{"formula": "trigonal VMo2TaS8", "sg": "P3m1", "case": "Va_S^{0} center (site 6 of 8), vs. pure elements, 36 atoms/cell", "xc": "r2SCAN+D3(BJ)", "E_f [eV]": 3.2}